DFT (PBEsol) gives ordered Ba0.5Sr0.5MnF6 [#166] an effective mass of electrons of 4.60 mₑ. WC gives BeHg3S4 [#215] an effective mass of electrons of 0.09 mₑ. DFT (PBEsol) gives Zn3TeS2 [#36] an effective mass of electrons of 0.14 mₑ. DFT (PBEsol) gives ZnCd5S2SeTe3 [Cm] an effective mass of electrons of 0.06 mₑ. rVV10 gives a two-dimensional structure of Mn3PtS8 [#166] (2-layer-thick film) (remark: doubtful: the gap is so narrow that the bands may be inverted) an effective mass of electrons of 0.27 mₑ. HSE06 hybrid DFT predicts that AgCdHgAlS4 [Ama2] has an effective mass of electrons of 0.21 mₑ. HSE06 hybrid DFT gives YScN2 [#141] an effective mass of electrons of 0.24 mₑ. r2SCAN+D3(BJ) predicts that a two-dimensional structure of MgAl2Se4 [#166] (1 layer thick) has an effective mass of electrons of 0.19 mₑ. r2SCAN meta-GGA gives Sr2YAgSe4 [#10] an effective mass of electrons of 0.45 mₑ. vdW-DF-cx predicts that Cu2La2O2SSe [#99] (remark: doubtful) has an effective mass of electrons of 0.72 mₑ. DFT (PBEsol) predicts that ordered CdS0.5Te0.5 [#122] has an effective mass of electrons of 0.07 mₑ. DFT (PBEsol) predicts that Zr2PdS6 [#2] has an effective mass of electrons of 0.36 mₑ.